First-principles data

rhombohedral Mg3Si9B36C (space group R3m) | r2SCAN | wavenumber ν̃ of the most intense IR line 126 cm-1 | IR intensity of the most intense mode 1490 km/mol | summed IR intensity ΣI_IR 9286 km/mol | highest LO frequency of the IR-active modes 1092 cm-1
Zr2CuGe4 (space group Cmcm) | r2SCAN | zirconium phonon band centre 175 cm-1 | copper phonon band centre 159 cm-1 | germanium phonon band centre 167 cm-1
orthorhombic Rb2Au3Tl (space group Pmma), electrons | HSE06 + spin-orbit coupling | thermopower at 900 K for a doping level of 1e+18 cm⁻³ -14 uV/K | thermopower at 900 K for a doping level of 1e+19 cm⁻³ -15 uV/K | thermopower at 900 K for a doping level of 1e+20 cm⁻³ -19 uV/K | thermopower at 900 K for a doping level of 1e+21 cm⁻³ -44 uV/K
rhombohedral AuGaS2 (space group R-3m), 300 K | r2SCAN | median group velocity of heat-carrying phonons along the direction of highest thermal conductivity 3.2 km/s | median lifetime of the phonons responsible for heat conduction along the easiest heat-flow direction 24 ps